Computed values

According to HSE06 hybrid DFT, substitutional yttrium on the tin site (Y_{Sn}) in tetragonal rutile tin dioxide (charge +1, spin 1, about C2v symmetry, nucleus: Sn with 6 O at 2.00 to 2.16 Å, 2.16 Å from the atom with the most spin, mean of 2 alike) (remark: the isotropic part lacks core polarization) has a tin-119 hyperfine tensor eigenvalue with the smallest absolute value of 58.7 MHz, an intermediate-magnitude principal value of the ¹¹⁹Sn hyperfine tensor of 60.8 MHz and a largest-magnitude principal value of the ¹¹⁹Sn hyperfine tensor of 66.8 MHz.
At the rev-vdW-DF2 on r2SCAN+rVV10 geometries level, the reaction Ti-O + NH3 → Ti-NH2 + H-O of one molecule with one Ti-O bond in amorphous TiSi2O6 (at one 1.93 Å bond picked as typical, with the attacked Ti bonded to 5 O, and the leaving O to 3 Ti at angles of 92° and 128° to the bond) (remark: not checked against measurements; a learned potential made the glass; other bonds change too; the search is unsure in glasses with a metal) shows an insertion energy of the intact molecule from the gas phase to a site beside the bond in the empty glass of -1.05 eV.
At the HSE06 hybrid DFT level, a carbon–lanthanum defect pair (C_{Al}–La_{Al}) in corundum (alumina) (charge 0, spin 1/2, about C1 symmetry, nucleus: O with 1 C at 1.42 Å and 3 Al at 1.90 to 2.11 Å, 1.42 Å from the atom with the most spin) shows an oxygen-17 hyperfine interaction tensor eigenvalue closest to zero of -25.2 MHz, a ¹⁷O HFC principal value Aii (second largest in magnitude) of -27.0 MHz, a ¹⁷O A-tensor eigenvalue of largest magnitude of -58.3 MHz and a core spin-polarisation contribution to A_iso(¹⁷O) of 6.14 MHz.
At the RPBE ΔSCF on r2SCAN+rVV10 geometries level, a surface Co atom (bonded to 9 Co, and to B of the adsorbate; level with the adsorbate-free surface's top heavy atom) beside the adsorbed product of the step B2H6 → H* + B2H5* (B2H6 dissociates at its B-H bond) on bare Co(0001) (coverage 1.19 per nm²) (remark: its lab check passed, but had no case like this; the product may have lower forms; about the mean of a spin-split line) shows a Co 2p3/2 BE shift from the substrate signal of -0.09 eV.
According to r2SCAN meta-GGA, a Ga atom (bonded to 4 O; to 5 O without the defect; 3.23 Å from the defect) at two interstitial H from a split H2 (charge 0; as one H on metal and a hydroxyl; the metals nearest to either H are Zn at 1.6 Å, Ga at 2.5 Å, Zn at 2.5 Å, Ga at 3.2 Å and In at 3.7 Å) in InGaZnO4 (amorphous, low density, 4.75 g/cm³) (remark: not checked against measurements; a learned potential made the glass; with the core hole its sign may differ) has a Ga 1s binding energy shift in the initial-state approximation, relative to the Ga mean in the pristine film of -0.22 eV and a Ga 1s BE shift (initial state only, same atom, defective minus pristine) of -0.23 eV.
At the harmonic transition-state theory on optB88-vdW//rev-vdW-DF2 level, CH2CHCHCH* + O* → CH2CHCCH* + OH* on Ir(100) (remark: the same calculation in rev-vdW-DF2 missed its lab check on barriers) shows a log10 of the forward rate coefficient in s⁻¹ per surface site at 200 °C, for unit coverages of the reactants of -0.2, a log10 of the forward rate coefficient in s⁻¹ per surface site at 300 °C, for unit coverages of the reactants of 2.2, a log10 of the forward rate coefficient in s⁻¹ per surface site at 400 °C, for unit coverages of the reactants of 3.8 and a log10(k_rev/s⁻¹) at 300 °C, per site at unit coverages of -0.6.
According to r2SCAN+rVV10//rev-vdW-DF2, the reaction SiH2Cl2* → SiHCl2* + H* on Si-terminated NbSi2(10-12) precovered with 7.8 CH3O per nm² (1.53 nm² cell) (remark: not checked against measurements; the surface itself rearranges; an adsorbed state may be short-lived; it may split as it lands) has a ΔE_rxn (species adsorbed separately) of 0.71 eV.
At the DFT (PBEsol) level, wurtzite ZnO containing 8.33 at.% cadmium relative to total cations ((0001) film at -2% biaxial strain, one quasi-random Zn44Cd4O48 cell) (remark: the same calculation in r2SCAN+rVV10 missed its lab check; the gap is narrow, which makes responses unsure) shows a high-frequency relative permittivity ε∞ perpendicular to c of 5.71 and an electronic dielectric constant along [0001] of 5.80.